hybrid DFT (HSE06) gives the N<sub>O</sub>-F<sub>O</sub> associate in wurtzite zinc monoxide [P6<sub>3</sub>mc, no. 186] (q = +1, S = 1/2, approximate Cs symmetry) a net spin on all the F atoms of 0.00 electrons, a net spin on all the N atoms of 0.69 electrons, a net spin on all the O atoms of 0.18 electrons and a net spin on all the Zn atoms of 0.13 electrons.
r2SCAN on HSE06 geometries gives F on O's site next to interstitial H in monoclinic HfO2 [P21/c] (charge +1, spin 1/2, on the O site with 3 Hf at a mean 2.08 Å, about C1 symmetry) (remark: this charge is never the stable one) a net spin on all the F atoms of 0.00 electrons, a net spin on all the H atoms of 0.01 electrons, a net spin on all the Hf atoms of 0.63 electrons and a net spin on all the O atoms of 0.36 electrons.
DD-PBE0 on HSE06 geometries predicts that the N<sub>O</sub>-F<sub>O</sub> associate in bixbyite diindium trioxide (q = +1, S = 1/2, approximately C1 symmetry) has a net spin on all the F atoms of 0.01 electrons, a net spin on all the In atoms of 0.00 electrons, a net spin on all the N atoms of 0.86 electrons and a net spin on all the O atoms of 0.13 electrons.
hybrid DFT (HSE06) gives interstitial F next to interstitial H in α-quartz SiO2 [P3221] (charge -1, spin 1/2, about C1 symmetry) (remark: this charge is never the stable one) a net spin on all the F atoms of 0.01 electrons, a net spin on all the H atoms of 0.81 electrons, a net spin on all the O atoms of 0.17 electrons and a net spin on all the Si atoms of 0.00 electrons.
PBEsol on HSE06 geometries gives the N<sub>O</sub>-F<sub>O</sub> associate in indium gallium zinc oxide [P2/m, no. 10] (Ga and Zn ordered in rows, charge +1, spin 1/2, on the O site with 2 Ga and 2 Zn at a mean 2.03 Å and the O site with 3 In and 1 Zn at a mean 2.12 Å, about Cs symmetry) a net spin on all the F atoms of 0.01 electrons, a net spin on all the Ga atoms of -0.01 electrons, a net spin on all the In atoms of 0.00 electrons, a net spin on all the N atoms of 0.76 electrons, a net spin on all the O atoms of 0.20 electrons and a net spin on all the Zn atoms of 0.04 electrons.
hybrid DFT (HSE06) gives Pt on Si's site next to interstitial F in diamond cubic Si [Fd-3m] (charge 0, spin 1/2, about Cs symmetry) (remark: sensitive to the k-mesh) a net spin on all the F atoms of 0.00 electrons, a net spin on all the Pt atoms of 0.20 electrons and a net spin on all the Si atoms of 0.79 electrons.